DFT results

Formula; Space group; Functional; Remark; Hole eff. mass (directional harmonic avg.) [m0]
In2Al4P5Sb; P3m1; GGA-PBEsol; doubtful: the gap is so narrow that the bands may be inverted; 0.270